Simulation summary

Formula & Case & Method & Remark & BDE(0 K) [eV] \\
\hline
unimolecular gas-phase decomposition of Rh(C$_2$H$_4$)(CO) to Rh(CO) + C$_2$H$_4$ & - & CCSD(T)//ωB97X-D3(BJ) & not checked against measurements & 1.35 \\
unimolecular gas-phase decomposition of IrCl(CO)$_3$ to IrCl(CO)$_2$ + CO & - & PBE0-D3(BJ)//ωB97X-D3(BJ) & not checked against measurements & 1.56 \\
gas-phase dissociation Zr(OiPr)4 → Zr(OiPr)3 + OiPr & - & ωB97M-V//ωB97X-D3(BJ) & not checked against measurements & 4.95 \\
cleavage of the InCl$_2$–I bond in gas-phase InCl$_2$I & - & ωB97M-V//ωB97X-D3(BJ) & not checked against measurements & 2.56 \\
homolytic cleavage of the I–Br bond in gaseous IBr & - & ωB97M-V//ωB97X-D3(BJ) & not checked against measurements & 1.60 \\
cleavage of the PbO–Cl bond in gas-phase PbOCl & - & B2GP-PLYP-D3(BJ)//ωB97X-D3(BJ) & not checked against measurements & 1.61 \\
cleavage of the MoOCl–I bond in gas-phase MoOClI & - & PBE0-D3(BJ)//ωB97X-D3(BJ) & not checked against measurements & 3.10 \\
gas-phase dissociation AlMe(OSiH3) → AlMe + SiH3O & - & PBE0-D3(BJ)//ωB97X-D3(BJ) & not checked against measurements & 4.22 \\
gas-phase dissociation AsH2(iPr) → AsH2 + iPr & - & ωB97M-V//ωB97X-D3(BJ) & not checked against measurements & 2.43 \\
separation of gas-phase Zn(SiH$_3$) into neutral Zn and SiH$_3$ fragments & - & PBE0-D3(BJ)//ωB97X-D3(BJ) & not checked against measurements & 0.68 \\
cleavage of the MoI$_2$–O bond in gas-phase MoOI$_2$ & - & PBE0-D3(BJ)//ωB97X-D3(BJ) & not checked against measurements & 6.36 \\
cleavage of the YO–Br bond in gas-phase YOBr & - & CCSD(T)//ωB97X-D3(BJ) & not checked against measurements & 4.03 \\
dissociation of gaseous P$_2$H$_4$ into two PH$_2$ fragments & parent molecule: diphosphane & ωB97M-V//ωB97X-D3(BJ) & not checked against measurements & 2.46 \\
the gas-phase dissociation GaMe(NHMe) → Ga(NHMe) + CH3 & - & PBE0-D3(BJ)//ωB97X-D3(BJ) & not checked against measurements & 1.18 \\
gas-phase dissociation BH2(tBu) → BH(tBu) + H & - & B2GP-PLYP-D3(BJ)//ωB97X-D3(BJ) & not checked against measurements & 4.38 \\
cleavage of the In(SiCl$_3$)Cl–Cl bond in gas-phase In(SiCl$_3$)Cl$_2$ & - & B2GP-PLYP-D3(BJ)//ωB97X-D3(BJ) & not checked against measurements & 3.74 \\